First-principles data

We ran rev-vdW-DF2 on the reaction MoCl4* + SiH3* → MoCl3* + SiH3Cl* on Mo/Si-terminated tetragonal MoSi2(110) and found that its r(Mo···Cl) of the scissile bond in the transition structure is 4.74 Å, its length of the forming Cl-Si bond in the transition state is 2.97 Å, its magnitude of the imaginary frequency at the transition state in the rigid-slab approximation is 75 1/cm, its total net Bader charge of the adsorbed species in the TS geometry is -1.50 e and its zero-point energy contribution to the forward activation barrier is -0.01 eV.

When the reaction MoOCl4* → MoOCl3* + Cl* on Mo(110) precovered with 14.3 Al per nm² (1.12 nm² cell) is calculated with rev-vdW-DF2, the r(Mo···Cl) of the scissile bond in the transition structure is 2.65 Å, the magnitude of the imaginary frequency at the transition state in the rigid-slab approximation is 51 1/cm, the total net Bader charge of the adsorbed species in the TS geometry is -3.24 e and the zero-point energy contribution to the forward activation barrier is 0.00 eV.